First-principles data

| Compound | System | Functional | Remark | Work function Φ [eV] |
|---|---|---|---|---|
| Hf3S4Se2 | point defect Br_S (site 1 of 2) in a sheet, 25% Br-doped | MS2 | doubtful | 4.5 |